Calculations on the Be_Pt defect in PtTe (R3̄m) (on 1 of 14 sublattice sites) with r²SCAN+rVV10 yield a density of states N(E) averaged over approximately E_F ± 0.4 eV of 0.442 states/eV per atom. With HISS, we obtain for AgF₃ (Im3̄) a density of states N(E) averaged over approximately E_F ± 0.4 eV of 0.191 states/eV per atom. With DFT (PBEsol), we obtain for Ag₂BiF₈Sr (P1̄) (remark: doubtful: the average over energy may be far from the value at the Fermi level itself, and can even change the other way) a density of states N(E) averaged over approximately E_F ± 0.4 eV of 0.474 states/eV per atom. Calculations on the Al_Nb defect in alpha-NbPd₃ (on 1 of 9 sublattice sites) with HSE06 hybrid DFT yield a density of states N(E) averaged over approximately E_F ± 0.4 eV of 0.334 states/eV per atom. With r2SCAN meta-GGA, we obtain for Cu substituting for Au in ZrAu2 (I4/mmm) (1 in 18) a density of states N(E) averaged over approximately E_F ± 0.4 eV of 0.498 states/eV per atom. Calculations on the Pd_Rh defect in CoRhRu (P3m1) (on 1 of 9 sublattice sites) with r2SCAN meta-GGA yield a density of states N(E) averaged over approximately E_F ± 0.4 eV of 1.128 states/eV per atom, a spin polarization around the Fermi energy of -14.32 % and a maximum local spin moment of 1.996 μ_B. With HSE06 hybrid DFT, we obtain for the Pb_Sn defect in Pt₆SnTi (P4/mmm) (on 1 of 4 sublattice sites) a density of states N(E) averaged over approximately E_F ± 0.4 eV of 0.267 states/eV per atom. With r2SCAN meta-GGA, we obtain for a neutral Cr vacancy in Nb2Cr3Si (P63/mmc) (36-atom cell) a density of states N(E) averaged over approximately E_F ± 0.4 eV of 0.656 states/eV per atom. With PBEsol+SOC, we obtain for Ca₅Ir₃O₁₂ (P6̄2m) a density of states N(E) averaged over approximately E_F ± 0.4 eV of 0.403 states/eV per atom. Calculations on the V_Zn⁰ defect in Ca₃Pt₇Zn₂ (C2/m) (simulation box of 36 atoms) with r2SCAN meta-GGA yield a density of states N(E) averaged over approximately E_F ± 0.4 eV of 0.484 states/eV per atom. Calculations on Co₄Fe₆NiPt (P4mm) with r2SCAN meta-GGA yield a density of states N(E) averaged over approximately E_F ± 0.4 eV of 0.582 states/eV per atom, a spin polarization around the Fermi energy of -54.88 % and a maximum local spin moment of 3.272 μ_B. With optB86b-vdW, we obtain for Mg4IrRh3 (R-3m) a density of states N(E) averaged over approximately E_F ± 0.4 eV of 0.794 states/eV per atom. With DFT-LDA, we obtain for TaFeSi (Pnma) a density of states N(E) averaged over approximately E_F ± 0.4 eV of 0.734 states/eV per atom. With HSE06 hybrid DFT, we obtain for the V_Mo⁰ defect in MoRuTi₂ (P4/mmm) (simulation box of 32 atoms) a density of states N(E) averaged over approximately E_F ± 0.4 eV of 0.729 states/eV per atom. Calculations on Sc substituting for Ti in TiV5Pd2 (P-4m2) (1 in 4) with HSE06 hybrid DFT yield a density of states N(E) averaged over approximately E_F ± 0.4 eV of 0.761 states/eV per atom. With OFR2, we obtain for the Zrᵢ⁰ defect in Si₃TiWZr₃ (P6̄c2) (simulation box of 32 atoms) a density of states N(E) averaged over approximately E_F ± 0.4 eV of 0.569 states/eV per atom. With HSE06 hybrid DFT, we obtain for the In_Zn defect in Ge₄Ni₃Y₂Zn (P4̄m2) (on 1 of 4 sublattice sites) a density of states N(E) averaged over approximately E_F ± 0.4 eV of 0.292 states/eV per atom. Calculations on B₆CaCr₂ (Immm) with HSEsol yield a density of states N(E) averaged over approximately E_F ± 0.4 eV of 0.317 states/eV per atom. With DFT (PBEsol), we obtain for the Cᵢ⁰ defect in Ag₂AuCa₄ (R3̄m) (simulation box of 28 atoms) a density of states N(E) averaged over approximately E_F ± 0.4 eV of 0.621 states/eV per atom. Calculations on AlGa₃La₂Rh₄ (C222) with r2SCAN meta-GGA yield a density of states N(E) averaged over approximately E_F ± 0.4 eV of 0.519 states/eV per atom. With HISS, we obtain for the P_Ge defect (next to 4 Si) in C₄Ge₃Si₅Sn₂ (Cm) (11.1% P substitution) a density of states N(E) averaged over approximately E_F ± 0.4 eV of 0.109 states/eV per atom. Calculations on MoS₂SeTeV (Pm) with vdW-DF-cx yield a density of states N(E) averaged over approximately E_F ± 0.4 eV of 0.330 states/eV per atom, a spin polarization around the Fermi energy of -25.54 % and a maximum local spin moment of 0.748 μ_B. With HSE03, we obtain for the As_S defect (site 3 of 7) in S₇TaTeW₃ (P3m1) (on 1 of 28 sublattice sites) a density of states N(E) averaged over approximately E_F ± 0.4 eV of 0.251 states/eV per atom. Calculations on Nb substituting for Ti in Ti2In5 (P4/mbm) (1 in 8) with BLYP yield a density of states N(E) averaged over approximately E_F ± 0.4 eV of 0.642 states/eV per atom. With r2SCAN meta-GGA, we obtain for the V_Ag⁰ defect in Ag₂Pd₉Pt (P4/mmm) (simulation box of 24 atoms) a density of states N(E) averaged over approximately E_F ± 0.4 eV of 1.325 states/eV per atom. Calculations on the Li_Co⁰ defect in spinel Co₂LiO₄ (simulation box of 28 atoms) with DFT-LDA yield a density of states N(E) averaged over approximately E_F ± 0.4 eV of 0.714 states/eV per atom, a spin polarization around the Fermi energy of -50.95 %, a total spin magnetic moment of the cell of 5.606 μ_B and a maximum local spin moment of 0.620 μ_B. Calculations on a neutral Ir vacancy (site 3 of 3) in Y2Ir4GaGe3 (P-4m2) (30-atom cell) with r²SCAN+rVV10+SOC yield a density of states N(E) averaged over approximately E_F ± 0.4 eV of 0.444 states/eV per atom. With HISS, we obtain for Al₅MoTi₂ (P4/mmm) a density of states N(E) averaged over approximately E_F ± 0.4 eV of 0.312 states/eV per atom. With HSE06 hybrid DFT, we obtain for Ga₆MgZn (P4/mmm) a density of states N(E) averaged over approximately E_F ± 0.4 eV of 0.330 states/eV per atom. With MS0, we obtain for Ca₃Ga₃PtSn₂ (P31m) a density of states N(E) averaged over approximately E_F ± 0.4 eV of 0.371 states/eV per atom. Calculations on C₈Co₃RuSc₄ (I4̄2m) with HSE06 hybrid DFT yield a density of states N(E) averaged over approximately E_F ± 0.4 eV of 0.205 states/eV per atom and an E_mix (ref. ScRuC₂ and ScCoC₂, both P4/nmm) of 2.988 meV atom⁻¹. With BEEF-vdW, we obtain for TiVO4 (P212121) a density of states N(E) averaged over approximately E_F ± 0.4 eV of 0.270 states/eV per atom, a spin polarization around the Fermi energy of 95.87 % and a maximum local spin moment of 0.988 μ_B.